We ran HSE06 on SiGe [Cm] (-0.8% biaxial strain in the (010) plane) and found that its calculated E_gap is 1.1 eV. When Si0.5Ge0.5 (alloy, amorphous) is measured, the optical gap is 1.43 eV (film, hydrogenated a-Si,Ge:H, about 50 at.% Ge, magnetron sputtered, Tauc plot).

When trigonal Mg1 Nb2 O9 Pb1 Sr2 [P-3m1, #164] (at a pressure of 15 GPa) is calculated with GLLB-SC, the calculated E_gap is 5.1 eV.

We ran PBE on tetragonal Ga2 La1 O6 Y1 [P4/mmm, #123] and found that its calculated E_gap is 3.1 eV.

We ran PBE+U on Ba2SrHf3O9 [P-3m1] and found that its calculated E_gap is 3.7 eV.